Calculated properties

Q: What does B2GP-PLYP-D3(BJ)//ωB97X-D3(BJ) give for the reaction Si(SiH$_{3}$)Cl(g) + e⁻ → SiCl(g) + SiH$_{3}$⁺(g) + 2e⁻ (remark: not checked against measurements)?
A: The E$_{th}$ (thermochemical, 0 K) is 10.40 eV.

Q: What does HSE06 on r2SCAN geometries give for an O atom (bonded to 3 Ga; 3.46 Å from the defect) at an O vacancy (charge +2; the missing O was bonded to 2 Ga; nearest metals Ga at 2.4 Å, Ga at 2.7 Å, Ga at 3.0 Å, Ga at 3.3 Å and Ga at 3.5 Å) in amorphous Ga2O3 (remark: such values missed their lab check; a learned potential made the glass)?
A: The NQCC C_Q for ¹⁷O is 4.70 MHz.

Q: What does RPBE//r2SCAN+rVV10 give for the etch step (*O)2SiF2 + CF2(g) → (*O)SiF2-CF2-*O (CF2 inserting into the Si-O back bond) on hydroxylated α-quartz SiO$_{2}$(0001) (9.7 geminal silanols/nm²) (simulation cell of 1.44 nm²) (remark: r2SCAN+rVV10 missed its lab check on barriers; a higher saddle may lie on the way)?
A: The ΔE‡ relative to the adsorbed reactants is 1.64 eV, the E(TS) − E(separated reactants) is 1.53 eV and the E$_{a}$,rev is 1.01 eV.

Task: estimate the ωB97M-V/SMD//B3LYP-D4 result for the second transition state in the aqueous cleavage of the Si-N bond of Si(NHSiH3)2F-NHSiH3 (a cluster model of silicon nitride) by water (helped by NH3) (3 further explicit waters, etchant at 1 mol/L, associative path; at this point: H transfer).
Answer: Si(central)–N(leaving) Wiberg index 0.57, partial charge on the central Si from IAO population analysis 1.77 e and partial charge on the leaving nitrogen from intrinsic atomic orbital analysis -1.03 e

Task: estimate the rev-vdW-DF2 result for the reaction Ru(MeCp)2(g) + 5 H2(g) → Ru(s) + 6 C2H4(g) (remark: this method missed its lab check, putting depositions too far uphill).
Answer: reaction energy (electronic) 1.25 eV, free energy change of the reaction at 200 °C, 1 bar of each gas 0.86 eV, free energy change of the reaction at 300 °C, 1 bar of each gas 0.65 eV and free energy change of the reaction at 400 °C, 1 bar of each gas 0.47 eV

Task: estimate the scalar-relativistic LDA result for an isolated pair of neutral Ar and I atoms (lowest electronic state found, relative to the separate atoms) (remark: not checked against measurements).
Answer: E$_{int}$ at R = 1.2 Å 83.99 eV, E$_{int}$ at R = 1.3 Å 57.33 eV, E$_{int}$ at R = 1.4 Å 39.27 eV, E$_{int}$ at R = 1.5 Å 27.20 eV, E$_{int}$ at R = 1.6 Å 19.11 eV and E$_{int}$ at R = 1.8 Å 9.567 eV

Q: What does RPBE-D3//r2SCAN+rVV10 give for Ta(NMe2)5 adsorbed on Si(110), with one H on each top Si atom (molecularly adsorbed at 0.80 per nm²) (remark: not checked against measurements)?
A: The binding energy to the surface (negative if bound) is -0.64 eV.

Task: estimate the rev-vdW-DF2//r2SCAN+rVV10 result for the reaction BuNH2 → C4H10N* + H* (by C-H scission; BuNH2 = butylamine) on bare Mo(110) (1.12 nm² cell) (remark: r2SCAN+rVV10 missed its lab check on barriers).
Answer: transition-state energy relative to the adsorbed state 0.61 eV and apparent barrier (transition state vs. separated reactants) -0.89 eV